With LAK on r2SCAN geometries, we obtain for an O atom (bonded to 3 In and 1 Ga at 1.84 to 2.31 Å) in non-crystalline InGaZnO4 formed by cooling at 3 kelvin per picosecond (defect-free, quenched sample 8) (remark: such values missed their lab check; a learned potential made the glass) a ¹⁷O QCC (C_Q) of 2.17 MHz.